Simulation summary

At the HSE12 level, Zr2Ru [P-3m1] (on the lattice of Ta2Ru) shows a density of states within about 0.2 eV of the Fermi energy of 0.815 states/eV per atom.

According to HSE06+D3(BJ), TiPtS3Se [P3m1] (-1.6% biaxial strain in the (0001) plane) has a computed Eg of 0.63 eV.

At the r2SCAN level, NaRhS2 [P-3m1] (-1% uniaxial strain along [11-20]) shows a mean transverse normal strain of 0.281 %.

According to rev-vdW-DF2, cubic copper nitride (+2.4% biaxial strain in the (110) plane) has a strain energy Es of 7.852 meV/atom and an average in-plane stress (σxx + σyy)/2 (tensile > 0) of 3.572 GPa.